Calculated properties

compound  system  theory  remark  result
pristine Cu(111)  reaction MoO2Cl2 → MoO2Cl* + Cl* at a full inhibitor layer of ethanol (bound by EtOH → C2H5O* + ½ H2; 4.7 per nm²), lateral cell area: 1.48 nm²  r²SCAN+rVV10  not checked against measurements  apparent barrier (transition state vs. separated reactants) -1.89 eV; activation barrier from the adsorbed state 0.14 eV; TS energy on the inhibited surface relative to that on the uninhibited surface, each at its best site -0.53 eV; reaction energy to the adsorbed products, relative to the separated reactants -2.20 eV
pristine Ru(0001)  reaction Ru(EtCp)2 → C14H17Ru* + H* (by C-H scission; Ru(EtCp)2 = bis(ethylcyclopentadienyl)ruthenium) at a full inhibitor layer of trimethoxy(propyl)silane (bound by Si(nPr)(OMe)3 → SiC6H15O3* + ½ H2; 1.9 per nm²), less one molecule per cell,, lateral cell area: 1.57 nm²  optB88-vdW//r²SCAN+rVV10  not checked against measurements  apparent barrier (transition state vs. separated reactants) -1.10 eV; activation barrier from the adsorbed state 0.03 eV; TS energy on the inhibited surface relative to that on the uninhibited surface, each at its best site 0.57 eV; reaction energy to the adsorbed products, relative to the separated reactants -1.80 eV
a-HfO2 (6.7 OH/nm²)  reaction O-H* + HfCp(NMe2)3 → O-Hf(C5H5)(NMe2)2* + HNMe2 (HfCp(NMe2)3 = (cyclopentadienyl)tris(dimethylamido)hafnium) at a full inhibitor layer of acetic acid (bound by AcOH + OH* → C2H3O2* + H2O; 6.7 per nm²), less one molecule per cell,, lateral cell area: 1.19 nm²  rev-vdW-DF2//r²SCAN+rVV10  not checked against measurements; a surface atom is drawn up, over an unknown barrier; from a constrained structure, not a true saddle; one patch of a glass that a learned potential made; the top may be a constrained point on the way into the layer  apparent barrier (transition state vs. separated reactants) 1.82 eV; TS energy on the inhibited surface relative to that on the uninhibited surface, each at its best site 3.22 eV
α-cristobalite SiO2(101) surface with 4.9 single silanols/nm²  etch step (*O)3TiF + HF(g) + H2O(g) → (*O)2TiF2···*OH + H2O(g) (HF adding across the Ti-O back bond, with H2O as the proton's relay; Ti in place of the reacting Si atom), periodic slab with a lateral area of 1.63 nm²  rev-vdW-DF2//r²SCAN+rVV10  r2SCAN+rVV10 missed its lab check on barriers  E(TS) − E(separated reactants) -1.24 eV; reverse barrier from the adsorbed products 0.10 eV
pristine W(110)  reaction Ru(tmm)(CO)3 → C7H5O3Ru* + H* (by C-H scission; Ru(tmm)(CO)3 = tricarbonyl(trimethylenemethane)ruthenium) at a full inhibitor layer of ethanol (bound by EtOH → C2H5O* + ½ H2; 6.7 per nm²), lateral cell area: 1.48 nm²  rev-vdW-DF2//r²SCAN+rVV10  not checked against measurements; the inhibitors move aside, over an unknown barrier; the top may be a constrained point on the way into the layer  apparent barrier (transition state vs. separated reactants) 3.60 eV; TS energy on the inhibited surface relative to that on the uninhibited surface, each at its best site 8.60 eV
β-Si3N4(0001) with 6.0 OH and 6.0 NH per nm²  reaction O-[C4H12NSi]* + HfCl4 → O-HfCl3* + [C4H12NSi]Cl at a full inhibitor layer of bis(dimethylamino)dimethylsilane (bound by SiMe2(NMe2)2 + H* → SiC4H12N* + C2H7N; 2.0 per nm²), 1.50 nm² cell  optB88-vdW//r²SCAN+rVV10  not checked against measurements; the slab has a lower form  apparent barrier (transition state vs. separated reactants) 1.51 eV; activation barrier from the adsorbed state 2.38 eV; reaction energy to the adsorbed products, relative to the separated reactants 0.02 eV; overall energy change of reaction from isolated reactants to isolated products 0.36 eV
a-Al2O3 (7.2 OH/nm²)  reaction O-H* + MoO2Cl2 → O-MoO2Cl* + HCl at a full inhibitor layer of 1,2,4-triazole (bound by triazole + OH* → C2H2N3* + H2O; 2.7 per nm²), lateral cell area: 1.11 nm²  HSE06-D3(BJ)//r²SCAN+rVV10  not checked against measurements; from a constrained structure, not a true saddle; one patch of a glass that a learned potential made; the slab has a lower form  apparent barrier (transition state vs. separated reactants) -0.35 eV; activation barrier from the adsorbed state 1.04 eV
amorphous Ta2O5 with 4.7 OH per nm²  reaction [C4H9S]* + MoCl5 → Cl* + [C4H9S]MoCl4 at a full inhibitor layer of butanethiol (bound by BuSH + OH* → C4H9S* + H2O; 3.1 per nm²), 1.27 nm² cell  optB88-vdW//r²SCAN+rVV10  not checked against measurements; a higher saddle may lie on the way; from a constrained structure, not a true saddle; one patch of a glass that a learned potential made; other bonds change too; the products lie above the transition state; the slab has a lower form  apparent barrier (transition state vs. separated reactants) -1.32 eV
pristine Mo(110)  reaction Mo(NtBu)2(NMe2)2 → Mo(NtBu)2(NMe2)* + NMe2* (Mo(NtBu)2(NMe2)2 = bis(tert-butylimido)bis(dimethylamido)molybdenum) at a full inhibitor layer of 3-hexyne (bound by hexyne → C6H9* + ½ H2; 3.3 per nm²), lateral cell area: 1.54 nm²  optB88-vdW//r²SCAN+rVV10  not checked against measurements; from a constrained structure, not a true saddle  apparent barrier (transition state vs. separated reactants) 2.91 eV; TS energy on the inhibited surface relative to that on the uninhibited surface, each at its best site 6.93 eV
amorphous WO3, OH coverage 4.1 nm⁻² (native WOx model)  reaction [C2H3O2]* + Hf(NMe2)4 → NMe2* + [C2H3O2]Hf(NMe2)3 (Hf(NMe2)4 = tetrakis(dimethylamido)hafnium) at a full inhibitor layer of acetic acid (bound by AcOH + OH* → C2H3O2* + H2O; 3.4 per nm²), less one molecule per cell,, lateral cell area: 1.46 nm²  r²SCAN+rVV10  not checked against measurements; from a constrained structure, not a true saddle; may be too low, as electrons probably enter the slab's coarsely sampled conduction band; one patch of a glass that a learned potential made  apparent barrier (transition state vs. separated reactants) -0.01 eV; activation barrier from the adsorbed state 1.59 eV
hybrid organosilica glass (SiCOH) with CH2 substituted for one in four bridging oxygens (simulation cell Si32C16O48H32)  reaction Si-C + NH3 → Si-NH2 + H-C of one molecule with one Si-C bond, attack on Si bonded to 3 O and 1 C, cleaving one 1.84 Å bond to C that carries 2 H and 2 Si, at 106°, 111° and 117° to that bond, site chosen for low product energy  rev-vdW-DF2 on r²SCAN+rVV10 geometries  barely checked against measurements; the glass is a bond-switching model; probably about 0.2 eV too low, to judge by coupled cluster on molecules  energy of the activated complex relative to the free gas and the bare glass 1.93 eV; ETS − E(lowest state of the molecule beside the bond) 2.37 eV
amorphous hydrogenated silicon-rich nitride (SiN:H) with 13 atomic percent hydrogen (simulation cell Si52N56H16)  reaction Si-N + H2 → Si-H + H-N of one molecule with one Si-N bond, at one 1.79 Å bond picked as typical, with the attacked Si bonded to 1 H, 2 N and 1 Si, and the leaving N to 3 Si at angles of 108° and 115° to the bond  PBE0-D3(BJ) on r²SCAN+rVV10 geometries  barely checked against measurements; the glass is a bond-switching model; other bonds change too; probably about 0.2 eV too low, to judge by coupled cluster on molecules  energy of the activated complex relative to the free gas and the bare glass 2.39 eV; ETS − E(lowest state of the molecule beside the bond) 1.94 eV
bare (100) face of TiN  reaction Ru(dmbd)(CO)3 → Ru(CO)3* + dmbd* (Ru(dmbd)(CO)3 = tricarbonyl(2,3-dimethylbutadiene)ruthenium) at a full inhibitor layer of butanal (bound by butanal → C4H7O* + ½ H2; 5.6 per nm²), lateral cell area: 1.78 nm²  rev-vdW-DF2//r²SCAN+rVV10  not checked against measurements; from a constrained structure, not a true saddle; the inhibitors move aside, over an unknown barrier  apparent barrier (transition state vs. separated reactants) 5.19 eV; activation barrier from the adsorbed state 5.76 eV; TS energy on the inhibited surface relative to that on the uninhibited surface, each at its best site 5.68 eV
Zr2Al2O7 in non-crystalline form  reaction Al-O + NH3 → Al-NH2 + H-O of one molecule with one Al-O bond, attack at Al with 5 O nearest neighbors, breaking a typical 1.96 Å bond to O, which has 1 Al and 2 Zr neighbors and bond angles of 102° and 139° with that bond  r²SCAN on r²SCAN+rVV10 geometries  barely checked against measurements; a learned potential made the glass; other bonds change too; probably about 0.2 eV too low, to judge by coupled cluster on molecules; the search is unsure in glasses with a metal; the attacked bond doesn't fully break  energy of the activated complex relative to the free gas and the bare glass 2.73 eV; ETS − E(lowest state of the molecule beside the bond) 1.27 eV
organosilica glass (SiCOH) with Si:CH3 = 3:2 (model composition Si27C18O45H54)  reaction Si-CH3 + H2S → Si-SH + CH4 of one molecule with one Si-CH3 bond, lowest value found among bonds of this type  rev-vdW-DF2 on r²SCAN+rVV10 geometries  barely checked against measurements; the glass is a bond-switching model; probably about 0.2 eV too low, to judge by coupled cluster on molecules  energy of the activated complex relative to the free gas and the bare glass 1.97 eV
OH-terminated wz-CoO(0001), 5.7 bridge-bonded OH per nm², a model for cobalt's native oxide  reaction Ru(tmm)(CO)3 → Ru(tmm)(CO)2* + CO (Ru(tmm)(CO)3 = tricarbonyl(trimethylenemethane)ruthenium) at a full inhibitor layer of acetylacetone (enol) (bound by Hacac + OH* → C5H7O2* + H2O; 2.8 per nm²), less one molecule per cell,, lateral cell area: 1.40 nm²  optB88-vdW//r²SCAN+rVV10  not checked against measurements; from a constrained structure, not a true saddle; this method nearly closes the oxide's gap  apparent barrier (transition state vs. separated reactants) 0.87 eV; activation barrier from the adsorbed state 1.66 eV; TS energy on the inhibited surface relative to that on the uninhibited surface, each at its best site 0.24 eV
Si28B6P4O75 model of BPSG with three B and two P for every 14 Si  reaction P=O + H2O → P(OH)-OH of one molecule with one P=O bond, at one 1.45 Å bond picked as typical, with the attacked P bonded to O at 1.45, O at 1.57, O at 1.57 and O at 1.58 Å, and the double bond's O to P at 1.45 Å, the 2nd of 2 such  r²SCAN+rVV10  barely checked against measurements; the glass is a bond-switching model; probably about 0.2 eV too low, to judge by coupled cluster on molecules  energy of the activated complex relative to the free gas and the bare glass 0.88 eV; ETS − E(lowest state of the molecule beside the bond) 1.69 eV